Simulation summary

When the gas-phase reaction Cu(hfac)(CNMe) → Cu(hfac) + CNMe (CNMe: methyl isocyanide, hfac: hexafluoroacetylacetonato) is calculated with ωB97M-V//PBE0-D3(BJ) (remark: this method missed its lab check), the Gibbs free energy change of the reaction at 700 K and 1 bar is 72 kJ mol⁻¹.